First-principles data

With B2GP-PLYP-D3(BJ)//ωB97X-D3(BJ), we obtain for the reaction SeO(OH)(g) → Se(OH)(g) + O(g) (remark: not checked against measurements) a bond strength (BDE, 0 K) of 4.07 eV. Calculations on an In atom (neighbours O at 2.04, 2.09, 2.20, 2.21 and 2.27 Å; nearest metal Ga at 3.01 Å; 4.7 Å from the defect) at interstitial H (charge 0; as H on metal; nearest metals Zn at 1.7 Å, Ga at 2.5 Å, In at 2.8 Å, Ga at 2.9 Å and In at 2.9 Å) in amorphous phase of In-Ga-Zn-O with 3:2:1 cation stoichiometry with r²SCAN (remark: a learned potential made the glass; this form is never the stable one in HSE06) yield a site-projected s spin magnetisation (PAW sphere) of 0.001 electrons, a p-orbital spin population in the atom's PAW sphere of 0.002 electrons and an on-site d spin population (PAW sphere) of 0.001 electrons. Calculations on the reaction NbF₅(gas) + 13/2 Si₂H₆(gas) ⟶ NbSi₂(solid) + 5/4 SiF₄(gas) + 39/4 SiH₄(gas) with CCSD(T) with measured sublimation enthalpies and rev-vdW-DF2's formation energy of the solid yield a heat of reaction at 298 K (ΔH) of -6.43 eV. With rev-vdW-DF2, we obtain for cyclo[CH2CH2CH2CHCH] adsorbed on Al/Co-terminated CoAl(110) a vibrational zero-point energy change accompanying adsorption of -0.03 eV, a net charge of the adsorbed species by Bader analysis of -0.58 e, a ΔΦ (after minus before adsorption) at one adsorbate per 0.91 nm² of -0.84 eV and a highest harmonic wavenumber of the adsorbate of 2996 cm^-1. Calculations on H interstitial in amorphous In-Ga-O (In:Ga = 3:1) (charge +1, as a hydroxyl whose O is bonded to Ga at 1.94 Å, In at 2.29 Å, In at 2.35 Å, with the next O 2.44 Å from H) with r²SCAN (remark: a learned potential made the glass; this method's wavenumbers just missed their lab check) yield an ω(O-H), harmonic stretch of 3571 cm^-1, a d(O–H) of 0.978 Å and a Bader charge on H of 0.61 e. Calculations on the reaction NH3(g) → NH2* + H* (dissociative adsorption) at two neighbouring atoms of a step's edge (bare Si and bare Si) on otherwise hydrogen-covered (0001̄) face of 4H-SiC with bilayer steps (2.62 nm² cell) with RPBE//r2SCAN+rVV10 (remark: r2SCAN+rVV10 missed its lab check on barriers; a spin crossing wasn't calculated; a structure isn't fully relaxed; its electronic state is in doubt) yield a saddle-point energy relative to the separated reactants of -0.59 eV. Calculations on a near-interface Ge dangling bond backed by three Ge, Al₂O₃ on Ge(001) (0.7 Å into the Ge from interface 1, the upper (001) face of Ge against Al2O3, total charge 0, reaction: among the atoms of Ge• + HF, a step that breaks Ge-Ge and O-H and forms Ge-H and Ge-O) with r²SCAN (remark: one path at one site in one model; a more direct path may be much lower; the end is hardly a minimum; not checked against measurements) yield an activation energy of the reverse reaction of 0.03 eV. With GGA-PBEsol, we obtain for Zr substituting for Ni in MnP-type nickel monosilicide (Pnma) (remark: not checked against measurements) a P_min, lowest principal value of the elastic dipole tensor P_ij (P > 0 for expansion) of 15.0 eV, an intermediate eigenvalue of the elastic dipole tensor (positive for lattice expansion) of 17.6 eV and a maximum eigenvalue of the elastic dipole tensor P_ij (positive = expansive) of 19.9 eV. Calculations on the bond scission of adsorbed CH₂CH₂CHC that gives CHCH₂CHC* and H* on ruthenium (0001) with RPBE//rev-vdW-DF2 (remark: not checked against measurements) yield a reaction energy at infinite separation of the adsorbed species of -0.23 eV. Calculations on one triplet O2 molecule in bond-switching model of amorphous SiO₂ at normal density (at one cell's lowest site, centred 2.81 Å from the nearest atom of the undisturbed glass, closest contact O to O 2.87 Å, at rest) with r2SCAN+rVV10 (remark: the glass is a bond-switching model; the search can miss sites where the gas takes an electron or reacts; a structure isn't fully relaxed) yield a Bader charge q_mol of the molecule of -0.02 e, a molecular spin population as a fraction of that of the isolated molecule of 0.99, a molecular bond length of 1.222 Å, a max. glass-atom displacement of 0.06 Å and a deformation energy of the glass of 0.01 eV. Calculations on tetragonal La3 N6 Ta2 (I4/mmm) (r2SCAN structure) with HSE06 + Boltzmann transport with a constant relaxation time (remark: the same calculation in r2SCAN missed its lab check on Hall coefficients for a constant mean free path; so anisotropic that a polycrystal's value can lie far from the mean; numerically unsure, as it hardly conducts in one direction) yield an ordinary low-field Hall coefficient R_H for B ∥ a at 295 K (negative for electrons) of -12.9 ×10⁻¹⁰ m³/C, an ordinary part of the weak-field Hall coefficient at 295 K for H//c (R_H < 0 if electron-like) of -13.4 ×10⁻¹⁰ m³/C and a directionally averaged low-field Hall coefficient R_0 at T = 295 K of -13.1 ×10⁻¹⁰ m³/C. Calculations on polar Pca2₁ HfO₂ containing Bi on 12.5% of cation sites together with compensating O-site vacancies on 3.12% of O sites (stress-free, one quasi-random Hf28Bi4O62 cell, uniform polarization reversal with oxygen crossing the cation planes, through Pbcm) with r2SCAN+rVV10 (remark: this method missed its lab check; real films switch at far lower fields) yield an E_c (intrinsic, max. path slope, forward) of 17.7 MV/cm and an E_c,int from the path's maximum slope, backward direction of 15.5 MV/cm.